Computed values

| crystal | case | functional | remark | spin-up minus spin-down s-electron count in the atomic PAW sphere [electrons] | p-projected spin density integrated over the atomic PAW sphere [electrons] | nd↑ − nd↓ in the atom's PAW sphere [electrons] |
|---|---|---|---|---|---|---|
| amorphous InGaZnO_x (In/Ga/Zn molar ratio 4/1/1) | In atom (neighbours O at 2.02, 2.04, 2.08 and 2.12 Å; nearest metal In at 3.31 Å; 2.71 Å from the defect) at an O vacancy (charge +1; the missing O was bonded to 2 In, 1 Ga and 1 Zn; nearest metals Zn at 1.9 Å, Ga at 2.0 Å, In at 2.5 Å, In at 2.7 Å and Ga at 3.2 Å) | HSE06 on r2SCAN geometries | a learned potential made the glass; the structure isn't a minimum in HSE06; this form is never the stable one in HSE06 | -0.001 | -0.001 | 0.000 |